compound, symmetry, theory, result
hexagonal YTaB₄, "P6/mmm, hexagonal", r2SCAN meta-GGA, solar-weighted absorptance of a planar surface 45 %; negative of the ratio of the real to the imaginary part of the permittivity at 633 nm 0.00; reflectance at 633 nm 54 %; visible light transmittance of a film 10 nm thick 23 %
orthorhombic LiMg₂In₃, "Pmma, orthorhombic", r2SCAN meta-GGA, solar-weighted absorptance of a planar surface 16 %; negative of the ratio of the real to the imaginary part of the permittivity at 250 nm 3.50; reflectance at 250 nm 82 %; visible light transmittance of a film 10 nm thick 19 %; reflectivity difference ΔR between polarisations at λ = 250 nm 3 points
tetragonal SrPdGe₃, "I4mm, tetragonal", r2SCAN meta-GGA, "solar-weighted absorptance of a planar surface 41 %; negative of the ratio of the real to the imaginary part of the permittivity at 633 nm 0.06; reflectance at 633 nm 51 %; visible light transmittance of a film 10 nm thick 31 %; reflectivity difference ΔR between polarisations at λ = 633 nm 20 points; Ep,mid/Ep,max of the three principal plasma energies 1"
orthorhombic ScAlB₄, "Immm, orthorhombic", r2SCAN meta-GGA, "solar-weighted absorptance of a planar surface 50 %; negative of the ratio of the real to the imaginary part of the permittivity at 555 nm 0.00; reflectance at 555 nm 41 %; visible light transmittance of a film 10 nm thick 34 %; reflectivity difference ΔR between polarisations at λ = 555 nm 11 points; Ep,mid/Ep,max of the three principal plasma energies 0.81"
orthorhombic W₂BeB, "Amm2, orthorhombic", r2SCAN meta-GGA, "solar-weighted absorptance of a planar surface 40 %; negative of the ratio of the real to the imaginary part of the permittivity at 633 nm 0.05; reflectance at 633 nm 50 %; reflectivity difference ΔR between polarisations at λ = 633 nm 14 points; Ep,mid/Ep,max of the three principal plasma energies 0.91"
trigonal Lu₄NH₄, "P3m1, trigonal", r2SCAN+rVV10, solar-weighted absorptance of a planar surface 52 %; negative of the ratio of the real to the imaginary part of the permittivity at 633 nm 0.19; reflectance at 633 nm 37 %; visible light transmittance of a film 10 nm thick 61 %; reflectivity difference ΔR between polarisations at λ = 633 nm 13 points
orthorhombic ZrVP, "Pnma, orthorhombic", r2SCAN meta-GGA, "solar-weighted absorptance of a planar surface 43 %; negative of the ratio of the real to the imaginary part of the permittivity at 633 nm 0.00; reflectance at 633 nm 54 %; reflectivity difference ΔR between polarisations at λ = 633 nm 3 points; Ep,mid/Ep,max of the three principal plasma energies 0.98"
YAsS, P4/nmm, r2SCAN meta-GGA, solar-weighted absorptance of a planar surface 45 %; negative of the ratio of the real to the imaginary part of the permittivity at 633 nm 0.55; reflectance at 633 nm 59 %
trigonal Th₂RuI₂, "P3̄m1, trigonal", r2SCAN meta-GGA, solar-weighted absorptance of a planar surface 63 %; negative of the ratio of the real to the imaginary part of the permittivity at 633 nm 0.00; reflectance at 633 nm 36 %; visible light transmittance of a film 10 nm thick 38 %
Ni3Si5P, P3m1, r2SCAN meta-GGA, solar-weighted absorptance of a planar surface 44 %; negative of the ratio of the real to the imaginary part of the permittivity at 532 nm 0.00; reflectance at 532 nm 49 %; visible light transmittance of a film 10 nm thick 23 %; reflectivity difference ΔR between polarisations at λ = 532 nm 3 points
cubic CaPd₃B, "Pm3̄m, cubic", r2SCAN meta-GGA, solar-weighted absorptance of a planar surface 44 %; negative of the ratio of the real to the imaginary part of the permittivity at 800 nm 0.00; reflectance at 800 nm 40 %; visible light transmittance of a film 10 nm thick 23 %; reflectivity difference ΔR between polarisations at λ = 800 nm 0 points
V2B3, Cmcm, r2SCAN meta-GGA, solar-weighted absorptance of a planar surface 41 %; negative of the ratio of the real to the imaginary part of the permittivity at 450 nm 0.00; reflectance at 450 nm 50 %; reflectivity difference ΔR between polarisations at λ = 450 nm 5 points
tetragonal Li₄Hg, "I4/m, tetragonal", r2SCAN meta-GGA, "solar-weighted absorptance of a planar surface 20 %; negative of the ratio of the real to the imaginary part of the permittivity at 555 nm 2.79; reflectance at 555 nm 82 %; visible light transmittance of a film 10 nm thick 54 %; reflectivity difference ΔR between polarisations at λ = 555 nm 0 points; Ep,mid/Ep,max of the three principal plasma energies 0.95"
hexagonal Ca₂MgAl₃, "P6₃/mmc, hexagonal", r2SCAN meta-GGA, "solar-weighted absorptance of a planar surface 33 %; negative of the ratio of the real to the imaginary part of the permittivity at 300 nm 0.78; reflectance at 300 nm 57 %; visible light transmittance of a film 10 nm thick 24 %; reflectivity difference ΔR between polarisations at λ = 300 nm 10 points; Ep,mid/Ep,max of the three principal plasma energies 1"
orthorhombic Pt₅Ga₃, "Cmmm, orthorhombic", r2SCAN meta-GGA, "solar-weighted absorptance of a planar surface 44 %; negative of the ratio of the real to the imaginary part of the permittivity at 633 nm 0.00; reflectance at 633 nm 49 %; visible light transmittance of a film 10 nm thick 21 %; reflectivity difference ΔR between polarisations at λ = 633 nm 4 points; Ep,mid/Ep,max of the three principal plasma energies 0.85"
tetragonal Pt₃In₄, "P4/mmm, tetragonal", r2SCAN meta-GGA, solar-weighted absorptance of a planar surface 32 %; negative of the ratio of the real to the imaginary part of the permittivity at 633 nm 0.53; reflectance at 633 nm 59 %; visible light transmittance of a film 10 nm thick 36 %